Formula & Space group & Functional & Calculated onset energy in excess of the band gap E$_g$ [eV] & Direct absorption edge (α = 10 μm⁻¹) [eV] & Optical absorption coefficient for vertical transitions at a wavelength of 589 nm [per μm] & η$_{max}$ of an ideal 0.5 μm thick solar cell (direct transitions only) [%] \\
\hline
EuLuAgTe$_3$ & Cmcm, #63 & r²SCAN+rVV10 shifted to the HSE06 gap & 0.26 & 3.25 & 4.4 & 25.2 \\
KTl2Cl4 & C2/m & r²SCAN+rVV10 shifted to the HSE06 gap & 0.47 & 4.59 & 0.00 & 5.8 \\
Zr$_2$NiPtSn$_2$ & Pm, #6 & r²SCAN shifted to the HSE06 gap & 0.77 & 1.71 & 40 & 11.2 \\
Pb3Te2S & Immm & r²SCAN+rVV10 shifted to the HSE06 gap & 0.32 & 1.66 & 44 & 23.0 \\
Ni2Co3Te3O16 & Cm & r²SCAN+U shifted to the HSE06 gap & 0.29 & 2.17 & 7.9 & 23.6 \\
Tl2BaCeSe4 & P2/m & r²SCAN+rVV10 shifted to the HSE06 gap & 0.58 & 1.72 & 8.7 & 14.5 \\
NaPb$_2$BiSe$_4$ & P2/m, #10 & r²SCAN+rVV10 shifted to the HSE06 gap & 0.50 & 1.48 & 46 & 10.2 \\
Cs$_2$LiNbSe$_4$ & Fddd, #70 & r²SCAN+rVV10 shifted to the HSE06 gap & 0.25 & 3.33 & 0.00 & 6.3 \\
CuAlP$_2$Se$_6$ & R3, #146 & r²SCAN+rVV10 shifted to the HSE06 gap & 0.10 & 2.94 & 0.00 & 14.1 \\
RbNaMg$_2$Sb$_2$ & P4mm, #99 & r²SCAN+rVV10 shifted to the HSE06 gap & 0.09 & 2.63 & 3.6 & 27.3 \\
platinum triiodide & C2/c, #15 & r²SCAN+rVV10 shifted to the HSE06 gap & 0.28 & 1.47 & 49 & 24.7 \\
Rb$_3$AlP$_2$ & Ibam, #72 & r²SCAN+rVV10 shifted to the HSE06 gap & 0.51 & 2.46 & 6.3 & 17.8 \\
AgRhF6 & P-1 & r²SCAN shifted to the HSE06 gap & 0.05 & 1.62 & 81 & 29.2 \\
Ag$_3$SbBr$_2$Cl$_6$ & C2/m, #12 & r²SCAN+rVV10 shifted to the HSE06 gap & 0.06 & 1.28 & 1.3 & 30.3 \\
Ba3In2P4 & C2/c & r²SCAN+rVV10 shifted to the HSE06 gap & 0.27 & 2.36 & 1.2 & 21.0 \\
Na$_3$BiCd$_2$O$_6$ & C2/m, #12 & r²SCAN shifted to the HSE06 gap & 0.67 & 3.57 & 0.00 & 5.2 \\